Simulation summary

crystal, space group, functional, result
Zr2Pt, I4/mcm, r²SCAN, states at Fermi level with spin-orbit coupling 1.00 per eV per atom; cohesive energy with spin-orbit coupling 6.27 eV/atom
MgAu2In, Fm-3m, r²SCAN, permittivity at 633 nm (ε1) -33; permittivity at 633 nm (ε2) 22
Ti5CrRu6, Immm, r²SCAN, states at the Fermi level 0.35 per eV per atom
ScNi5B2, Immm, r²SCAN, elastic constant (C11) 286 GPa; elastic constant (C12) 167 GPa; elastic constant (C13) 171 GPa; elastic constant (C22) 364 GPa; elastic constant (C23) 148 GPa; elastic constant (C33) 300 GPa
Ti2CrPt, P4/mmm, r²SCAN, "sizes of spin moments (with spin-orbit coupling, Ti) 0.35 μB; sizes of spin moments (with spin-orbit coupling, Cr) 1.23 μB; net spin moment (with spin-orbit coupling) 0.41 μB per formula unit"
Ba2PdPtBi4, Amm2, r2SCAN+rVV10, formation energy -0.76 eV per atom
La2Zn4InGa3, P-4m2, r²SCAN, "electrons per atom (filled shells, Ga 4p) 2.8; band centre from the Fermi level (filled shells, Ga 4p) -2.54 eV"
Sr2IrSi2, C2/m, r²SCAN, shear modulus 37.5 GPa; Young's modulus 91.7 GPa; Poisson ratio 0.22; density 5.89 g/cm³; hydrostatic bulk modulus 51.2 GPa; universal anisotropy index 0.94
K2YbI4, I4/mmm, r2SCAN+rVV10 shifted to the HSE06 gap, onset of direct absorption at 1 per μm 3.10 eV; theoretical onset above band gap 0.04 eV; onset of direct absorption at 10 per μm 3.98 eV; direct absorption at 589 nm 0.00 per μm; efficiency of an ideal solar cell 0.5 μm thick by direct absorption 3.4 %
KMgP3O9, R3, r²SCAN, mean Bader basin volume (K) 20.2 Å³; mean Bader basin volume (Mg) 4.6 Å³; mean Bader basin volume (P) 3.0 Å³; mean Bader basin volume (O) 17.0 Å³
MnPt2Sn4, R-3m, r²SCAN, volume 21.6 Å³ per atom
Na2NiCl5, P2_1/m, r2SCAN+U+rVV10, hole mass (at 5° from [10−1]) 4.6 m_e; hole mass (at 18° from [101]) 11 m_e; hole mass (along b) 18 m_e
Tl3Ca2PaS6, C2/m, r2SCAN + spin-orbit coupling, valence spin splitting 0.00 meV; valence spin splitting coefficient α 0.00 eV Å; conduction spin splitting 0.00 meV; conduction spin splitting coefficient α 0.00 eV Å
V2CuAl, P2_1/m, r²SCAN, permittivity at 633 nm (ε1) 4.9; permittivity at 633 nm (ε2) 24
AsOF, Cc, r2SCAN+rVV10, elastic constant (C44) 11.2 GPa; elastic constant (C55) 3.7 GPa; elastic constant (C66) 3.6 GPa; elastic constant (C15) 2.1 GPa; elastic constant (C25) -0.6 GPa; elastic constant (C35) -4.1 GPa
Ba2MgIn6, P-3m1, r²SCAN, interband ε2 (3 eV) 13; interband ε2 (5 eV) 3.3
MgGa2F6, C2/c, r²SCAN, bulk over shear modulus 1.48; longitudinal sound speed 4.09 km/s; transverse sound speed 2.44 km/s; mean sound speed 2.70 km/s; Debye temperature 327 K; minimum lattice thermal conductivity 0.83 W/(m K)
RhIr, R-3m, r²SCAN, plasma frequency 9.76 eV; rms Fermi velocity 6.95 ×10⁵ m/s; resistivity times mean free path 3.72 ×10⁻¹⁶ Ω m²; lowest plasma frequency 9.43 eV; highest plasma frequency 9.93 eV; resistivity times mean free path along best axis 3.59 ×10⁻¹⁶ Ω m²
Mg4W2O9, C2/c, r2SCAN+U, elastic constant (C44) 70.0 GPa; elastic constant (C55) 66.7 GPa; elastic constant (C66) 85.2 GPa; elastic constant (C15) 4.5 GPa; elastic constant (C25) -2.9 GPa; elastic constant (C35) -0.5 GPa
BaRh2SnGe, I4mm, r²SCAN, "electrons per atom (filled shells, Ba 5p) 6.0; band centre from the Fermi level (filled shells, Ba 5p) -13.86 eV; electrons per atom (filled shells, Rh 4d) 8.5; band centre from the Fermi level (filled shells, Rh 4d) -2.71 eV; electrons per atom (filled shells, Sn 5s) 1.5; band centre from the Fermi level (filled shells, Sn 5s) -7.68 eV"
AgV6O15, Cm, r2SCAN+U, formation energy -2.19 eV per atom
ScWC2, R-3m, r²SCAN, states at Fermi level with spin-orbit coupling 0.41 per eV per atom; cohesive energy with spin-orbit coupling 7.17 eV/atom
Rb2PuBr4Cl2, C2/m, r2SCAN+U, nearest neighbours (Pu–Cl) 2.59 Å; nearest neighbours (Pu–Br) 2.77 Å; nearest neighbours (Rb–Cl) 3.36 Å
SrBiMn2O6, I4mm, r2SCAN+U, plasma frequency 3.36 eV; rms Fermi velocity 7.23 ×10⁵ m/s; resistivity times mean free path 31.7 ×10⁻¹⁶ Ω m²; lowest plasma frequency 3.27 eV; highest plasma frequency 3.53 eV; resistivity times mean free path along best axis 30.6 ×10⁻¹⁶ Ω m²